Calculated properties

Crystal & Symmetry & Functional & Volume [Å³/atom] \\
\hline
BaIn$_2$Ge$_2$ & #139 & DFT (r2SCAN) & 27 \\